Simulation summary

Compound & Symmetry & Theory & Result \\
\hline
orthorhombic thallium nickel palladium fluoride (TlNiPdF5) & Imma, orthorhombic & HSE & calculated min. direct gap 2.43 eV; calculated band gap including spin-orbit coupling 2.42 eV \\
trigonal barium strontium nickel fluoride (BaSrNiF6) & P-31c, trigonal & r2SCAN+U & fully spin-polarised energy range at the top of the valence band 0.12 eV; energy separation between the spin-up and spin-down conduction band minima 0.14 eV \\